First-principles data

According to Kwant, on bands from HSE06 with spin-orbit coupling, InZn<sub>3</sub>CuS<sub>5</sub> [P1, #1] has a peak tunnelling current density under forward bias of 1.1 log₁₀ of A/cm², a tunneling resistance-area product (RA) at zero bias of -2.7 log₁₀ of Ω cm² and a tunnelling current at a reverse bias of 0.3 V of 3.1 log₁₀ of A/cm².

According to Kwant, on bands from HSE06 with spin-orbit coupling, BiSbS<sub>3</sub> [Pnma, #62] (remark: or less, for an indirect gap, without phonons) has a peak tunnelling current density under forward bias of -6 log₁₀ of A/cm².

At the Kwant, on bands from HSE06 with spin-orbit coupling level, ilmenite NaBiO3 [R-3] (remark: or less, for an indirect gap, without phonons) shows a peak tunnelling current density under forward bias of -6 log₁₀ of A/cm².